Computed values

Compound  Case  Theory  Remark  Result
clean TiN(100) surface  reaction [C2H3O2]* + MoOCl4 → Cl* + [C2H3O2]MoOCl3* at a full inhibitor layer of acetic acid (bound by AcOH → C2H3O2* + ½ H2; 5.6 per nm²), 1.78 nm² cell, gas at 10 Pa  transition-state theory on r2SCAN+rVV10  not checked against measurements; an unconfirmed saddle; each molecule is taken to wait as the bound ion; with estimated vibrations  log10 of the backward rate constant (s⁻¹) at 400 °C 0.3
clean (111) surface of copper  reaction Hf(NMe2)4 → C8H23HfN4* + H* (by C-H scission; Hf(NMe2)4 = tetrakis(dimethylamido)hafnium) at a full inhibitor layer of diethyl sulfide (bound by Et2S → C4H9S* + ½ H2; 2.7 per nm²), 1.48 nm² cell, gas at 10 Pa  transition-state theory on rev-vdW-DF2//r2SCAN+rVV10  not checked against measurements; a product has no bond to the surface, and might desorb; the inhibitors move aside, over an unknown barrier; with estimated vibrations  log10 of the backward rate constant (s⁻¹) at 250 °C 10.6